DFT results

| Crystal | Symmetry | Case | Theory | Remark | Aluminum-27 nuclear quadrupole coupling eQV_zz/h [MHz] | Atomic spin population (Voronoi partitioning) [electrons] |
|---|---|---|---|---|---|---|
| α-Al2O3 | R-3c | interstitial Ir (Ir_{i}), charge 0, spin 1/2, about C1 symmetry, nucleus: Al with 6 O at 1.85 to 1.97 Å, 4.11 Å from the atom with the most spin | DD-PBE0 on HSE06 geometries | this charge is never the stable one | 1.94 | 0.006 |
| wurtzite AlN | P63mc | Ni on Al's site, charge -2, spin 1/2, about Cs symmetry, nucleus: Al with 4 N at 1.82 to 1.91 Å, 3.17 Å from the atom with the most spin | PBEsol on HSE06 geometries | - | -5.76 | 0.002 |